{"formula": "diamond cubic elemental silicon", "case": "vacancy-Li pair (v(Si)–Li(i)), charge +1, spin 1, about C3v symmetry, nucleus: Si with 3 Si at 2.32 to 2.35 Å and 1 Li at 2.48 Å, with the most spin, mean of 3 alike", "xc": "r2SCAN on HSE06 geometries", "remark": "the isotropic part lacks core polarization", "Fermi-contact hyperfine coupling a for silicon-29 [MHz]": -55.2, "²⁹Si dipolar hyperfine coupling T (A∥ = a_iso + 2T) [MHz]": -22.3}
{"formula": "4H-carborundum", "case": "F-Ga pair (F(C)–Ga(Si)), 4H polytype, charge +1, spin 1/2, on the hexagonal site of Si and the quasi-cubic site of C, about C1 symmetry, nucleus: Si with 3 C at 1.85 to 1.86 Å, with the most spin", "xc": "DD-PBE0 on HSE06 geometries", "remark": "this charge is never the stable one; the isotropic part lacks core polarization", "Fermi-contact hyperfine coupling a for silicon-29 [MHz]": -231, "²⁹Si dipolar hyperfine coupling T (A∥ = a_iso + 2T) [MHz]": -53.3}